Simulation summary

Ga$_{3}$Al$_{3}$NP$_{5}$ in Pmm2, No. 25 was studied in DFT (PBE), where its calculated minimum vertical band gap equals 1.151 eV.

Within GFN1-xTB (tight binding), AlB$_{3}$N$_{4}$ in Imm2, No. 44 (under an applied pressure of 4.5 GPa) is found to have a V/N of 9.6 Å³/atom.

AlGaAs2 in P4/mmm was studied in PBE+D3, where its calculated energy band gap equals 0.00 eV.

CuInI$_{4}$ in R$\bar{3}$m, No. 166 was studied in PBE+D3(BJ), where its V/N equals 31.6 Å³/atom.

Within MACE-MPA-0 (machine-learned potential), AgCuCd in Imma, No. 74 is found to have a formation enthalpy of 0.06 eV/atom.

CrCoCl3Br3 in R3 was studied in DFT (LDA), where its average electron effective mass equals 3.38 m0.

Within DFT (PBEsol), Cu$_{2}$GaAlO$_{4}$ in P2/m, No. 10 (in the Cu$_{2}$InAlO$_{4}$ lattice) is found to have a lowest zone-centre optic mode frequency (negative when imaginary) of 59.55 cm⁻¹.

Within DFT (PBEsol), L12 CuPt3 in Pm-3m (remark: doubtful) is found to have a ⟨v$_{F}$⟩ of 4.034 10⁵ m/s.